cubic VCrZn4 in F-43m, #216 was studied in r²SCAN, where its 3d-projected local density of states at the Fermi level per eV per vanadium atom equals 1.21, its 3d-projected local density of states at the Fermi level per eV per chromium atom equals 0.50 and its 3d-projected local density of states at the Fermi level per eV per zinc atom equals 0.010.